Calculated properties

With DFT-r2SCAN, we obtain for the tin cobalt germanide SnCo3Ge2 (space group No. 191) a lowest zone-centre optic mode frequency (negative when imaginary) of 101.3 1/cm.
With DFT-HSE06, we obtain for the silver antimonide Ag3Sb11 (space group No. 8) a theoretical smallest valence-to-conduction band gap at the same k-point of 1.010 eV and a hole conductivity effective mass (directional harmonic mean) of 0.564 m₀.
Calculations on intermetallic NbLiCu4 (space group No. 216) (same cell size and shape as NbPdCu4) with DFT-r2SCAN yield a mean NN distance of 2.524 angstrom and an average of the 16 shortest interatomic distances from the Li site of 2.835 angstrom.
With DFT-r2SCAN, we obtain for Ba3MgN2O (space group No. 123) a lowest zone-centre optic mode frequency (negative when imaginary) of 39.55 1/cm.
Calculations on HfSnS2Se2 (space group No. 8) (uniaxially strained by -4.5% along [001]) with r2SCAN+D3(BJ)-ATM yield a mean atomic volume of 24 A^3/atom.
Calculations on Nb2Mo2CN3 (space group No. 6) with SevenNet-l3i5 (machine-learned potential) yield a lowest zone-centre optic mode frequency (negative when imaginary) of 132.4 1/cm.
With DFT-PBEsol, we obtain for intermetallic Ag4ZnCuAl2 (space group No. 65) a crystal density of 8.432 g/cm3, a mean NN distance of 2.694 angstrom, a length of lattice vector a of 6.153 angstrom, a lattice parameter b of 6.182 angstrom, a cell length c of 6.362 angstrom and an average of the 12 shortest interatomic distances from the Ag site of 2.827 angstrom.
With DFT-PBEsol, we obtain for intermetallic NbIrCo2 (space group No. 123) ((110) plane strained biaxially by +0.8%) a near-Fermi-level density of states (DOS, window half-width ≈ 0.2 eV) of 0.808 states/eV per atom, an average Fermi velocity of 3.242 10⁵ m/s, a directionally averaged bare plasma frequency of 4.675 eV, a direction-averaged ρλ of 9.770 10⁻¹⁶ Ω m², a strain energy per atom of 2.868 meV atom⁻¹ and an average in-plane normal stress (+ tensile, − compressive) of 4.502 GPa.
With DFT-PBEsol, we obtain for the magnesium platinum palladium germanide Mg4PtPdGe2 (space group No. 187) (remark: without LO-TO splitting) a highest Γ-point phonon frequency of 323 1/cm.
Calculations on ordered In0.5Al0.5N (space group No. 25) with MS2 yield a theoretical smallest valence-to-conduction band gap at the same k-point of 0.972 eV. In the lab, In0.5Al0.5N (alloy, wurtzite, P63mc) shows an optical gap of 2.56 eV (film, sputtered on sapphire, degenerate n-type 10^20-10^21 cm-3, Burstein-Moss shifted).
With DFT-HSE06, we obtain for intermetallic Au3In (space group No. 221) a near-Fermi-level density of states (DOS, window half-width ≈ 0.2 eV) of 0.262 states/eV per atom and an average Fermi velocity of 14.52 10⁵ m/s.
Calculations on Cd3Te2Cl2 (space group I213) with PBEsol+D3 yield a mean atomic volume of 25 A^3/atom.
With DFT-r2SCAN, we obtain for K2Pt3Te4 (space group Fmmm) a ΔEf of -0.7 eV/atom.
With PBEsol+D3(BJ), we obtain for the lanthanum bismuth aluminum oxide LaBiAl2O6 (space group No. 107) a mean high-frequency relative permittivity of 5.560, a long-wavelength index of refraction (isotropic average) of 2.358 and a signed birefringence (nε − nω) of -0.113.
With DFT-HSE06, we obtain for intermetallic Ti3TaSn2 (space group No. 164) a near-Fermi-level density of states (DOS, window half-width ≈ 0.2 eV) of 0.487 states/eV per atom, a Hill-averaged shear modulus GH of 59.90 GPa, a Young's modulus (Voigt–Reuss–Hill average) of 157.5 GPa, an elastic modulus C11 of 225.5 GPa, an elastic modulus C12 of 109.7 GPa and an elastic modulus C13 of 90.62 GPa.
With MS1, we obtain for Cd4Sb3AsBr4 (space group No. 8) an electron band mass of 0.18 m₀.
With BEEF-vdW, we obtain for Zr3Pt6Fe2Co (space group C2/m) a ΔEf of -0.7 eV/atom.
Calculations on the lanthanum cobalt nickel phosphide LaCoNiP2 (space group No. 119) with DFT-HSE06 yield an elastic modulus C13 of 76.61 GPa, an elastic modulus C33 of 120.5 GPa, an elastic modulus C44 of 69.33 GPa, a largest single-site spin moment (m_max) of 1.756 Bohr magnetons, a Poisson's ratio (Voigt–Reuss–Hill average) of 0.236 and an isotropic aggregate VP of 5.446 km s⁻¹.
Calculations on NbTi2MoB4 (space group Amm2) with PET-MAD-S 1.6 (machine-learned potential) yield a mean atomic volume of 11 A^3/atom.
Calculations on Na3BiS4 (space group I-43m) with r2SCAN-L yield a mean atomic volume of 23 A^3/atom.
Calculations on intermetallic ZnCo2Ga (space group No. 225) with AM05 yield an average Fermi velocity of 3.505 10⁵ m/s.
With LAK, we obtain for Ir2CoNiCu2Al6 (space group No. 107) (remark: doubtful: it includes the strain energy of another functional's geometry) a ΔEf of -0.6 eV/atom.
With PET-OMAD-S (machine-learned potential), we obtain for PbSnSSe (space group No. 160) a lowest zone-centre optic mode frequency (negative when imaginary) of 39.13 1/cm.
With GW (G₀W₀@r2SCAN), we obtain for the strontium tantalum oxide SrTa2O6 (space group No. 12) a theoretical smallest valence-to-conduction band gap at the same k-point of 6.361 eV. As measured, SrTa2O6 (orthorhombic, Pnma) has a band gap of 4.4 eV.
Calculations on the mercury zinc telluride HgZn5Te6 (space group No. 156) with PET-MAD-S 1.6+D3(BJ) (machine-learned potential) yield a Hill-averaged shear modulus GH of 21.76 GPa, a Young's modulus (Voigt–Reuss–Hill average) of 56.67 GPa, an elastic modulus C11 of 77.51 GPa, an elastic modulus C12 of 34.81 GPa, an elastic modulus C13 of 28.23 GPa and an elastic modulus C33 of 92.94 GPa.
With PET-OMat-S (machine-learned potential), we obtain for ordered ZnSe0.25Te0.75 (space group No. 160) a Hill-averaged shear modulus GH of 21.25 GPa, a Young's modulus (Voigt–Reuss–Hill average) of 54.99 GPa, an elastic modulus C11 of 78.18 GPa, an elastic modulus C12 of 31.06 GPa, an elastic modulus C13 of 23.71 GPa and an elastic modulus C33 of 87.14 GPa.
Calculations on the cesium lithium mercury selenide CsLiHgSe2 (space group No. 119) with DFT-PBEsol yield an electron band mass of 0.14 m₀.
Calculations on Mg2AuAg (space group P4/mmm) with DFT-PBEsol yield a near-Fermi-level density of states (DOS, window half-width ≈ 0.2 eV) of 0.279 states/eV per atom, an average Fermi velocity of 11.86 10⁵ m/s, a Hill-averaged shear modulus GH of 32.53 GPa, a Young's modulus (Voigt–Reuss–Hill average) of 86.38 GPa, a directionally averaged bare plasma frequency of 8.218 eV and an intraband plasma energy for polarisation parallel to the c axis of 8.202 eV.
With PBEsol+D3(BJ), we obtain for LiAg2SbS4 (space group I-4) (remark: doubtful: it includes the strain energy of another functional's geometry) a ΔEf of -0.4 eV/atom.
With N12, we obtain for the sodium copper oxide NaCu3O2 (space group No. 3) (remark: doubtful) a hole conductivity effective mass (directional harmonic mean) of 2.203 m₀.
Calculations on the magnesium sulfide MgS2 (space group No. 205) ((001) plane strained biaxially by -1%) with GW (G₀W₀@r2SCAN) yield a theoretical smallest valence-to-conduction band gap at the same k-point of 4.417 eV.
Calculations on Bi2TlO4F (space group No. 12) with SevenNet-0 (machine-learned potential) yield a lowest zone-centre optic mode frequency (negative when imaginary) of 43.55 1/cm.